Computed values

formula & functional & B-S distance to the leaving ligand in the reactant [Å] & total Wiberg-Mayer bond order to the leaving ligand & relaxed force constant of the bond that breaks [N/m] & Bader charge on the leaving ligand in the reactant [e] & electronic dissociation energy to unrelaxed fragments [kJ/mol] \\
\hline
gas-phase reaction BMe2(StBu) → BMe2 + StBu & PBE0-D3(BJ) & 1.785 & 1.39 & 322 & -0.61 & 453 \\
gas-phase reaction B(SMe)3 → B(SMe)2 + SMe & PBE0-D3(BJ) & 1.798 & 1.25 & 318 & -0.57 & 426 \\